Crystal, Symmetry, System, Method, "SC transition temperature (r2SCAN, hole-doped, 0.05 h⁺/atom) [K]", r2SCAN superconducting transition temperature from anisotropic theory with 0.05 holes per atom [K], r2SCAN electron-phonon coupling constant λ at a doping of 0.05 holes per atom, Logarithmic average phonon frequency ω_log at 0.05 holes per atom in r2SCAN [meV]
monoclinic CuInSSe, Cc, "carriers: holes, per-atom: 0.05", DFT (r2SCAN), 0.0, 0.0, 0.116, 10.9
Ca3MgSe4, Cmmm, "carriers: holes, per-atom: 0.05", DFT (r2SCAN), 0.0, 0.0, 0.161, 13.3